Compound; Symmetry; System; Theory; Lowest optical phonon frequency at Γ (imaginary shown as negative) [cm^-1]
PbSe2; No. 205; (111)-plane biaxial strain: +2.4%, cell clamped out of plane; DFT-LDA; 21.58
Ag4Au3; No. 71; uniaxial strain ∥ [010]: +1.2%; GGA-PBEsol; 35.00
CdIn4O8Zn; No. 160; under biaxial strain of +1.6% in the (0001) plane; r2SCAN meta-GGA; 75.20
MgPb4S5; No. 166; at 2 GPa; r2SCAN meta-GGA; 35.25